DFT results

Crystal; Space group; Case; measured; Method; Remark; Calculated energy gap [eV]
monoclinic Rb4CuAu3O8; Cm; pressure: 2 GPa; -; MN15; -; 4.47
tetragonal Zr4PtIn3; P4/mmm; -; -; r²SCAN; -; 0.00
tetragonal GeMg4O5; I4/mmm; pressure: 20 GPa; -; vdW-DF; -; 0.00
Ba2Cd4Si3GeO14; Pm; on the lattice of Ba2Zn4Si3GeO14; -; HSE06; -; 3.87
triclinic Cr3As2O8; P-1; -; -; HSE06; not the ground state; 2.96
ZrFe6Ge4Si2; P6/mmm; -; -; HSE06; -; 0.00
orthorhombic Na2Ni3O4; Immm; -; -; LDA; doubtful: the gap is so narrow that the bands may be crossed or inverted; 0.03
trigonal Ta4Nb5; P-3m1; -; -; N12-SX; -; 0.00
orthorhombic SnPSe; Immm; -; -; MS0; -; 0.00
rhombohedral CdZn3SiO6; R3m; -; -; r²SCAN; -; 0.74
orthorhombic Ba2HfOS3; Immm; biaxial ε∥ = +0.5%, (001) plane; -; revTPSS; -; 1.74
cubic Mo2IrNiSi2; F-43m; -; -; r²SCAN; -; 0.00
chalcopyrite ZnSnP2; -; (110) biaxial strain, ε∥ = +3%, ε⊥ = 0; unstrained ZnSnP2 (I-42d): band gap 1.45 eV (298 K); r²SCAN; -; 0.81
monoclinic CuBSSe; Cc; biaxial ε∥ = -0.8%, (100) plane; -; HSE06; -; 2.39
triclinic C7H16F3NO3S; P-1; -; -; DD-RSH-CAM; -; 11.38
tetragonal Mg5Pd4Pt; P4/mmm; -; -; r2SCAN+SOC; -; 0.00